DFT results

* baddeleyite-type hafnium oxide, N_i, total spin moment of 0 μB in the -1 charge state and 1 μB in the -2 charge state: r2SCAN (remark: one charge is never the lowest (negative U); from an extrapolated curve; such values missed their lab check) ΔE_rel at q = -2, initial geometry q = -1 3.23 eV